Calculated properties

According to ωB97M-V//r2SCAN+rVV10 with a CCSD(T) cluster correction, the etch step (*O)2SiF(OH) + HF(g) + NH3(g) → (*O)2SiF2 + H2O(g) + NH3(g) (HF replacing OH, with NH3 as the proton's relay) on amorphous SiO$_2$ (4.1 OH/nm²) (site with one Si atom initially bonded to one F (1.59 Å) and three O (1.59, 1.61, 1.63 Å), 1.45 nm² surface cell) (remark: not checked against measurements; a proton is already shared or passed in the adsorbed state; one patch of a glass that a learned potential made; one site of one small amorphous model; the reference surface relaxed to a lower form; the surface is metastable, as it has a lower form) has an E$_{coads}$ of both molecules before reaction (negative if bound) of -1.38 eV.
According to rev-vdW-DF2//r2SCAN+rVV10, the etch step (*N)2(*NH)SiH + HF(g) + HF(g) → (*N)2SiHF···*NH2 + HF(g) (HF adding across the Si-N back bond (to *NH), with a second HF as the proton's relay) on β-Si3N4(0001) with 6.0 Si-H and 6.0 NH per nm² (1.50 nm² cell) (remark: not checked against measurements) has an E$_{coads}$ (both molecules before reaction, negative when bound) of -0.98 eV, a reaction energy from separated reactants to separated products of 0.04 eV, a reaction energy ΔE$_r$ (free reactants to adsorbed products, desorption excluded) of -0.50 eV and a desorption energy E$_{des}$ of the volatile product of 0.53 eV.